Relaxed structures from a DFT study of the etch step (*Ge)SiBr3 + H2O(g) → *GeH + SiBr3(OH)(g) (H2O breaking the last Si-Ge back bond) on Ge(111), with one H on each top Ge atom

They can include metastable forms, forms that only their symmetry keeps from distorting, and reference structures, such as a clean host or a free molecule. Many lattices were held, and may come from another functional. Learned potentials proposed many of the starting structures, and made any amorphous part.

A slab (3 Br, 54 Ge, 17 H and 1 Si atoms), relaxed in r2SCAN+rVV10 with the first 27 atoms held:
75
Lattice="11.9997 0 0 -5.9999 10.3921 0 0 0 27.5" pbc="T T F"
H 0 0 6
H 4 0 6
H 8 0 6
H -2 3.464 6
H 2 3.464 6
H 6 3.464 6
H -4 6.928 6
H 0 6.928 6
H 4 6.928 6
Ge 0 0 7.541
Ge 4 0 7.541
Ge 8 0 7.541
Ge -2 3.464 7.541
Ge 2 3.464 7.541
Ge 6 3.464 7.541
Ge -4 6.928 7.541
Ge 0 6.928 7.541
Ge 4 6.928 7.541
Ge 0 2.309 8.358
Ge 4 2.309 8.358
Ge 8 2.309 8.358
Ge -2 5.773 8.358
Ge 2 5.773 8.358
Ge 6 5.773 8.358
Ge -4 9.237 8.358
Ge 0 9.237 8.358
Ge 4 9.237 8.358
Ge -0.001 2.313 10.794
Ge 4.002 2.319 10.789
Ge 8.006 2.31 10.794
Ge -1.996 5.767 10.793
Ge 2.005 5.777 10.803
Ge 6.004 5.775 10.804
Ge -4.004 9.235 10.789
Ge 0.01 9.233 10.789
Ge 4.005 9.236 10.805
Ge 2.006 1.155 11.583
Ge 6.001 1.153 11.583
Ge 10.004 1.153 11.625
Ge 0.007 4.62 11.624
Ge 4.004 4.625 11.636
Ge 8.005 4.618 11.623
Ge -1.996 8.083 11.582
Ge 2.008 8.082 11.637
Ge 6.002 8.08 11.642
Ge 2.01 1.148 14.01
Ge 5.995 1.15 14.009
Ge -1.999 8.09 14.009
Ge 10.002 1.153 14.072
Ge 0.005 4.617 14.07
Ge 4.003 4.602 14.094
Ge 8.006 4.62 14.069
Ge 1.987 8.09 14.094
Ge 6.012 8.087 14.101
Ge 0.022 0.02 14.845
Ge 7.983 0.02 14.841
Ge 1.996 3.433 14.841
Ge 6.016 3.437 14.84
Ge -3.969 6.933 14.846
Ge -0.027 6.933 14.84
Ge -1.996 10.39 14.812
Ge -1.994 3.463 14.856
Ge 3.998 6.924 14.872
H 0.096 0.074 16.387
H 7.915 0.069 16.384
H 1.99 3.346 16.384
H 6.029 3.346 16.382
H -1.991 3.464 16.405
H -3.881 6.963 16.388
H -0.104 6.968 16.382
H -1.992 10.388 16.36
Si 3.999 6.925 17.261
Br 2.212 5.897 18.084
Br 5.785 5.891 18.082
Br 4.002 8.988 18.082

A slab (3 Br, 54 Ge, 19 H, 1 O and 1 Si atoms), relaxed in r2SCAN+rVV10 with the first 27 atoms held:
78
Lattice="11.9997 0 0 -5.9999 10.3921 0 0 0 27.5" pbc="T T F"
H 0 0 6
H 4 0 6
H 8 0 6
H -2 3.464 6
H 2 3.464 6
H 6 3.464 6
H -4 6.928 6
H 0 6.928 6
H 4 6.928 6
Ge 0 0 7.541
Ge 4 0 7.541
Ge 8 0 7.541
Ge -2 3.464 7.541
Ge 2 3.464 7.541
Ge 6 3.464 7.541
Ge -4 6.928 7.541
Ge 0 6.928 7.541
Ge 4 6.928 7.541
Ge 0 2.309 8.358
Ge 4 2.309 8.358
Ge 8 2.309 8.358
Ge -2 5.773 8.358
Ge 2 5.773 8.358
Ge 6 5.773 8.358
Ge -4 9.237 8.358
Ge 0 9.237 8.358
Ge 4 9.237 8.358
Ge -0.001 2.31 10.784
Ge 3.999 2.317 10.791
Ge 7.998 2.314 10.794
Ge -2.003 5.774 10.794
Ge 2.001 5.779 10.805
Ge 6 5.773 10.807
Ge -4.006 9.234 10.791
Ge 0.003 9.237 10.792
Ge 3.996 9.234 10.805
Ge 2.002 1.153 11.584
Ge 5.996 1.155 11.595
Ge 10.002 1.157 11.601
Ge -0.001 4.617 11.601
Ge 4 4.622 11.638
Ge 8.001 4.618 11.63
Ge -1.999 8.087 11.593
Ge 5.997 8.08 11.637
Ge 1.998 8.084 11.65
Ge 2.017 1.141 14.009
Ge 5.986 1.149 14.026
Ge 10.006 1.155 14.038
Ge 0.002 4.612 14.038
Ge -1.997 8.095 14.024
Ge 3.999 4.597 14.097
Ge 8.003 4.614 14.079
Ge 1.978 8.099 14.118
Ge 6.017 8.09 14.096
Ge 0.018 0.024 14.83
Ge 7.994 0.042 14.836
Ge 1.985 3.431 14.829
Ge -1.986 3.456 14.839
Ge -3.966 6.931 14.846
Ge -0.031 6.912 14.833
Ge -1.998 10.389 14.843
Ge 6.011 3.436 14.851
Ge 3.999 6.927 14.861
H 3.98 0.011 16.387
H 0.073 0.078 16.374
H 8.003 0.173 16.371
H -1.965 3.446 16.39
H 1.963 3.354 16.372
H 6.02 3.354 16.395
H -0.126 6.837 16.371
H -3.883 6.969 16.389
Si 4.002 6.923 17.249
O 0.22 9.157 17.739
H 0.041 8.261 18.043
H 1.147 9.296 17.971
Br 2.228 5.878 18.099
Br 5.799 5.935 18.097
Br 3.956 8.989 18.097

A slab (3 Br, 54 Ge, 19 H, 1 O and 1 Si atoms), relaxed in r2SCAN+rVV10 with the first 27 atoms held:
78
Lattice="11.9997 0 0 -5.9999 10.3921 0 0 0 27.5" pbc="T T F"
H 0 0 6
H 4 0 6
H 8 0 6
H -2 3.464 6
H 2 3.464 6
H 6 3.464 6
H -4 6.928 6
H 0 6.928 6
H 4 6.928 6
Ge 0 0 7.541
Ge 4 0 7.541
Ge 8 0 7.541
Ge -2 3.464 7.541
Ge 2 3.464 7.541
Ge 6 3.464 7.541
Ge -4 6.928 7.541
Ge 0 6.928 7.541
Ge 4 6.928 7.541
Ge 0 2.309 8.358
Ge 4 2.309 8.358
Ge 8 2.309 8.358
Ge -2 5.773 8.358
Ge 2 5.773 8.358
Ge 6 5.773 8.358
Ge -4 9.237 8.358
Ge 0 9.237 8.358
Ge 4 9.237 8.358
Ge -0.001 2.306 10.794
Ge 4 2.307 10.793
Ge 7.997 2.308 10.795
Ge -2.002 5.771 10.794
Ge 2.001 5.774 10.797
Ge 5.998 5.774 10.796
Ge -3.997 9.236 10.793
Ge 0.002 9.236 10.796
Ge 4.001 9.234 10.797
Ge 2.003 1.152 11.609
Ge 6 1.152 11.615
Ge 9.998 1.152 11.609
Ge 0 4.617 11.606
Ge 4.001 4.613 11.612
Ge 7.997 4.617 11.612
Ge -1.996 8.08 11.614
Ge 2 8.083 11.624
Ge 6.007 8.084 11.614
Ge 1.999 1.153 14.05
Ge -0.003 4.612 14.048
Ge 6.002 1.153 14.06
Ge 9.997 1.153 14.051
Ge 3.998 4.615 14.052
Ge 7.994 4.619 14.055
Ge -2.006 8.084 14.059
Ge 2.005 8.09 14.074
Ge 6.004 8.09 14.052
Ge -0.001 0.005 14.843
Ge 4 0.001 14.846
Ge 1.997 3.46 14.837
Ge 5.996 3.463 14.848
Ge 9.997 3.462 14.835
Ge 0 6.922 14.831
Ge 4.014 6.925 14.813
Ge 7.995 6.926 14.847
Ge 8.002 0.007 14.861
H 4.061 6.914 16.345
H 0.007 0.013 16.392
H 8.008 0.019 16.407
H 1.987 3.451 16.386
H 5.999 3.462 16.399
H 10.002 3.458 16.385
H -0.024 6.899 16.391
H 7.992 6.919 16.398
H -2 10.384 16.397
H 1.287 7.469 17.926
O 2.113 7.932 18.112
Br 3.495 5.153 18.788
Br 5.016 8.43 18.93
Si 3.157 7.298 19.174
Br 2.433 7.514 21.238

A slab (3 Br, 54 Ge, 19 H, 1 O and 1 Si atoms), relaxed in r2SCAN+rVV10 with the first 27 atoms held:
78
Lattice="11.9997 0 0 -5.9999 10.3921 0 0 0 27.5" pbc="T T F"
H 0 0 6
H 4 0 6
H 8 0 6
H -2 3.464 6
H 2 3.464 6
H 6 3.464 6
H -4 6.928 6
H 0 6.928 6
H 4 6.928 6
Ge 0 0 7.541
Ge 4 0 7.541
Ge 8 0 7.541
Ge -2 3.464 7.541
Ge 2 3.464 7.541
Ge 6 3.464 7.541
Ge -4 6.928 7.541
Ge 0 6.928 7.541
Ge 4 6.928 7.541
Ge 0 2.309 8.358
Ge 4 2.309 8.358
Ge 8 2.309 8.358
Ge -2 5.773 8.358
Ge 2 5.773 8.358
Ge 6 5.773 8.358
Ge -4 9.237 8.358
Ge 0 9.237 8.358
Ge 4 9.237 8.358
Ge -0.003 2.309 10.793
Ge 4.001 2.315 10.793
Ge 8.003 2.307 10.793
Ge -1.999 5.772 10.784
Ge 2.007 5.773 10.805
Ge 5.996 5.773 10.804
Ge -4.006 9.235 10.79
Ge 0.009 9.234 10.79
Ge 4.002 9.237 10.805
Ge 2.003 1.152 11.59
Ge 5.999 1.151 11.593
Ge 10.002 1.153 11.627
Ge 0 4.62 11.602
Ge 8.004 4.62 11.598
Ge -1.998 8.084 11.581
Ge 2.007 8.08 11.638
Ge 5.998 8.08 11.639
Ge 4.003 4.616 11.654
Ge 5.997 1.149 14.023
Ge 2.012 1.15 14.021
Ge -0.002 4.621 14.04
Ge 8.008 4.623 14.034
Ge -1.998 8.102 14.005
Ge 10.002 1.153 14.074
Ge 4.006 4.587 14.122
Ge 1.986 8.089 14.096
Ge 6.017 8.088 14.098
Ge 0.022 0.02 14.846
Ge 4.005 0.002 14.828
Ge 1.972 3.439 14.838
Ge 6.043 3.437 14.838
Ge -1.997 3.47 14.833
Ge -3.962 6.928 14.829
Ge -0.032 6.929 14.828
Ge 7.987 0.018 14.851
Ge 4.002 6.922 14.864
H 0.091 0.067 16.391
H 7.927 0.063 16.394
H 1.874 3.378 16.376
H 6.177 3.37 16.371
H -1.995 3.486 16.384
H -3.882 6.942 16.374
H -0.108 6.949 16.372
H -1.992 10.357 16.372
Si 3.996 6.92 17.253
O 4.122 2.527 17.683
H 4.52 3.379 17.903
H 3.266 2.55 18.123
Br 5.767 5.846 18.093
Br 2.21 5.888 18.091
Br 4.024 8.962 18.117

A slab (3 Br, 54 Ge, 19 H, 1 O and 1 Si atoms), relaxed in r2SCAN+rVV10 with the first 27 atoms held:
78
Lattice="11.9997 0 0 -5.9999 10.3921 0 0 0 27.5" pbc="T T F"
H 0 0 6
H 4 0 6
H 8 0 6
H -2 3.464 6
H 2 3.464 6
H 6 3.464 6
H -4 6.928 6
H 0 6.928 6
H 4 6.928 6
Ge 0 0 7.541
Ge 4 0 7.541
Ge 8 0 7.541
Ge -2 3.464 7.541
Ge 2 3.464 7.541
Ge 6 3.464 7.541
Ge -4 6.928 7.541
Ge 0 6.928 7.541
Ge 4 6.928 7.541
Ge 0 2.309 8.358
Ge 4 2.309 8.358
Ge 8 2.309 8.358
Ge -2 5.773 8.358
Ge 2 5.773 8.358
Ge 6 5.773 8.358
Ge -4 9.237 8.358
Ge 0 9.237 8.358
Ge 4 9.237 8.358
Ge -0.003 2.307 10.788
Ge 3.998 2.314 10.793
Ge 7.999 2.319 10.793
Ge -2.008 5.767 10.792
Ge 1.999 5.776 10.8
Ge 6.003 5.77 10.807
Ge -4.005 9.233 10.793
Ge 0.009 9.231 10.789
Ge 3.999 9.231 10.802
Ge 6.001 1.149 11.583
Ge 2 1.152 11.595
Ge 9.997 1.153 11.6
Ge -0.003 4.615 11.599
Ge 3.998 4.624 11.633
Ge 8 4.619 11.649
Ge -1.995 8.082 11.584
Ge 2.006 8.077 11.647
Ge 5.997 8.077 11.639
Ge 6 1.145 14.008
Ge 2.002 1.153 14.03
Ge 9.997 1.161 14.036
Ge -0.012 4.613 14.035
Ge -1.99 8.092 14.011
Ge 3.998 4.597 14.091
Ge 8.008 4.617 14.104
Ge 1.991 8.082 14.111
Ge 6.019 8.091 14.097
Ge -0.001 0.025 14.837
Ge 4.006 0 14.814
Ge 7.999 0.023 14.835
Ge 6.01 3.43 14.835
Ge 1.975 3.451 14.836
Ge -3.961 6.939 14.843
Ge -0.025 6.912 14.837
Ge -1.989 3.455 14.861
Ge 4.013 6.918 14.885
H 0.011 0.088 16.382
H 7.983 0.099 16.379
H 5.987 3.304 16.372
H -1.949 3.435 16.405
H 1.928 3.412 16.381
H -0.099 6.886 16.381
H -3.863 7.021 16.379
H -1.982 10.385 16.364
Si 4.015 6.909 17.298
O 7.745 4.782 17.83
H 6.919 4.349 18.074
H 7.599 5.701 18.082
Br 4.025 4.852 18.163
Br 2.238 7.927 18.15
Br 5.793 7.94 18.169

A slab (3 Br, 54 Ge, 19 H, 1 O and 1 Si atoms), relaxed in r2SCAN+rVV10 with the first 27 atoms held:
78
Lattice="11.9997 0 0 -5.9999 10.3921 0 0 0 27.5" pbc="T T F"
H 0 0 6
H 4 0 6
H 8 0 6
H -2 3.464 6
H 2 3.464 6
H 6 3.464 6
H -4 6.928 6
H 0 6.928 6
H 4 6.928 6
Ge 0 0 7.541
Ge 4 0 7.541
Ge 8 0 7.541
Ge -2 3.464 7.541
Ge 2 3.464 7.541
Ge 6 3.464 7.541
Ge -4 6.928 7.541
Ge 0 6.928 7.541
Ge 4 6.928 7.541
Ge 0 2.309 8.358
Ge 4 2.309 8.358
Ge 8 2.309 8.358
Ge -2 5.773 8.358
Ge 2 5.773 8.358
Ge 6 5.773 8.358
Ge -4 9.237 8.358
Ge 0 9.237 8.358
Ge 4 9.237 8.358
Ge 0.003 2.31 10.786
Ge 4.004 2.319 10.789
Ge 8.006 2.309 10.793
Ge -2 5.769 10.791
Ge 2.001 5.784 10.806
Ge 6.001 5.774 10.805
Ge -4.003 9.233 10.789
Ge 0.008 9.235 10.791
Ge 3.999 9.234 10.807
Ge 2.007 1.153 11.58
Ge 6.001 1.154 11.588
Ge 10.009 1.155 11.611
Ge 0.004 4.614 11.607
Ge 3.999 4.626 11.634
Ge 8.003 4.615 11.62
Ge -1.996 8.083 11.586
Ge 5.999 8.08 11.639
Ge 2.002 8.087 11.659
Ge 2.023 1.14 14.006
Ge 5.994 1.151 14.017
Ge 10.011 1.156 14.049
Ge 0.003 4.607 14.044
Ge -1.996 8.091 14.015
Ge 3.999 4.6 14.092
Ge 8.004 4.617 14.065
Ge 1.975 8.097 14.126
Ge 6.015 8.09 14.098
Ge 0.026 0.024 14.836
Ge 7.996 0.042 14.841
Ge 1.991 3.427 14.831
Ge 6.014 3.439 14.841
Ge -1.992 3.46 14.843
Ge -3.967 6.93 14.839
Ge -0.037 6.907 14.836
Ge -1.988 10.386 14.827
Ge 3.997 6.926 14.865
H 4 0.001 16.372
H 0.09 0.079 16.38
H 7.99 0.171 16.376
H 1.977 3.345 16.375
H 6.029 3.364 16.385
H -1.98 3.456 16.394
H -0.142 6.852 16.373
H -3.888 6.954 16.383
Si 4.002 6.915 17.254
O 0.338 9.078 17.885
H 1.272 9.269 18.036
Br 2.219 5.879 18.1
Br 5.785 5.907 18.103
Br 3.987 8.983 18.099
H 0.249 8.165 18.181
